Calculated properties

Crystal & Symmetry & System & Method & Calculated band gap [eV] & expt. \\
\hline
MgNiCuZn & F-43m & - & HSE06 & 0.0 & - \\
CuTaAl$_6$ & No. 123 & at the lattice parameters of TiTaAl$_6$ & HSE06 & 0.0 & - \\
GdScO$_2$ & No. 166 & external pressure of 8 GPa & r2SCAN & 0.0 & - \\
potassium hexafluoroniobate & No. 225 & - & HSE06 & 7.8 & - \\
ordered AlP$_{0.5}$Sb$_{0.5}$ & No. 160 & external pressure of 2 GPa & LDA & 0.4 & - \\
CaIrCoSi$_2$ & No. 119 & - & LDA & 0.0 & - \\
RuIr2 & Cmcm & on the lattice of RuCu2 & LDA & 0.0 & - \\
InGa5P4As2 & P3m1 & - & r2SCAN50 & 3.6 & - \\
KLaAg$_2$I$_6$ & No. 146 & - & r2SCANh & 2.9 & - \\
InAlP2 & P3m1 & at 4 GPa & HSE06 & 2.2 & Al0.5In0.5P (alloy, F-43m): smallest direct gap 2.61 eV (film, 6e+17 carriers per cm³, p-type cladding layer in laser structure, photoreflectance) \\
L12 TiPd$_3$ & - & +2% biaxial strain parallel to (001) & HSE06 & 0.0 & - \\
arsenic monoselenide & No. 12 & at the lattice parameters of AuSe & rVV10 & 0.0 & unstrained AsSe (amorphous): optical gap 1.55 eV (298 K, glass; edge at 15% transmission, 0.178 cm thick (absorption about 8 cm-1), optical transmission) \\
ordered SeIBr$_{0.25}$Cl$_{0.75}$ & No. 1 & - & GW (G0W0 from r2SCAN) & 2.2 & - \\
AlGa$_3$GeAs$_2$Se & No. 8 & - & RS-DDH & 1.3 & - \\
Sn$_2$F$_3$I & No. 63 & - & PBEsol & 2.2 & - \\
ordered In$_{0.5}$Al$_{0.25}$Ga$_{0.25}$S & No. 1 & at the lattice parameters of In$_2$AlGaSe$_4$ & HSE06 & 2.1 & - \\